## NaAcS₂ [R3̄m], (0001) facet
r2SCAN results
remark: may be polar
γ_surf: 1.10 J m⁻²